Computed values

| Compound | Space group | System | Functional | Remark | Result |
|---|---|---|---|---|---|
| PdSbSr | P-6m2 | uniaxial strain ∥ [1-100]: +3% | PBEsol | - | density of electronic states g(E) within roughly 0.2 eV on either side of the Fermi level 0.519 states/eV per atom; avg. Fermi velocity vF 5.725 10⁵ m/s; energy difference ΔE with respect to the unstrained lattice 6.548 meV/atom; σ (uniaxial, tension positive) 2.530 GPa |
| LiS (dilithium disulfide) | P-6m2 | - | r2SCAN | - | calculated minimum direct energy gap 1.339 eV |
| La3S3Sc2Se3Y | Cm | - | PET-OMAD-S (machine-learned potential) | without LO-TO splitting | top zone-centre optical mode 293 1/cm |
| Au2CuPt3 | P-3m1 | uniaxial strain ∥ [1-100]: -1.5% | SevenNet-l3i5 (machine-learned potential) | without LO-TO splitting | top zone-centre optical mode 223 1/cm |
| Al2GeMn2 | P-3m1 | - | HSE06 | doubtful | enthalpy of formation 0.05 eV atom⁻¹ |
| AsO6PbPt | P312 | - | HSE06 | - | lowest zone-centre optic mode frequency (negative when imaginary) 103.6 1/cm |
| Mg3Ir2Ag | P4/mmm | - | PBEsol | - | intrinsic resistivity at 300 K 6.7 μΩ·cm |
| ordered FeAl1.5Ga0.5 | C2 | (001) in-plane biaxial strain of -1% | CHGNet 0.3.0 (machine-learned potential) | without LO-TO splitting | top zone-centre optical mode 370 1/cm |
| A15 Mo3Sn | Pm-3n | - | SG4 | - | density of electronic states g(E) within roughly 0.2 eV on either side of the Fermi level 0.594 states/eV per atom |
| C2SiV2W | P6_3/mmc | - | PBEsol | - | average volume per atom 10.9 Å³ per atom |
| CuNbRhRu | Pmmm | - | MACE-MPA-0 (machine-learned potential) | - | G_Hill 100.9 GPa; modulus of elasticity (Hill average) 267.7 GPa; ν (Hill average) 0.326; longitudinal sound velocity vl (polycrystalline) 6.117 km/s; isotropic aggregate VS 3.107 km/s; Debye temperature (elastic) 427.0 K |
| Cd2CsGaSe4 | I-42m | - | r2SCAN | doubtful | mean high-frequency relative permittivity 6.954; long-wavelength index of refraction (isotropic average) 2.637 |